Calculated properties

* InGaZnO₄ in the amorphous phase, O atom (bonded to 2 In, 1 Ga and 1 Zn; 2.96 Å from the defect) at interstitial H (charge -1; as a hydroxyl; nearest metals Ga at 2.4 Å, Ga at 2.5 Å, Zn at 2.8 Å, Ga at 2.9 Å and Ga at 3.1 Å): r2SCAN (remark: not checked against measurements; a learned potential made the glass; metals trap two of the electrons, and in HSE06 such forms are almost never as stable as charge +1; without the cell's charged background, about 0.2 eV higher per unit of positive charge; with the core hole its sign may differ) initial-state O 1s core-level binding energy shift relative to the O average in the defect-free film 0.15 eV, ΔEB(O 1s, initial state) with respect to the same site in the defect-free cell 0.07 eV